Simulation summary

## (101) surface of α-cristobalite SiO2 with a single-silanol density of 4.9 nm⁻², surface O atom (bonded to 2 Si, and to Hf of the adsorbate; 1.3 Å below the adsorbate-free surface's top heavy atom) beside intact adsorbed HfCl4, coverage 0.61 × 10¹⁴ cm⁻²
r²SCAN+rVV10 results
shortest bond length O-Si: 1.64 Å
longest bond length O-Si: 1.66 Å
bond length O-Hf (to the adsorbate): 2.49 Å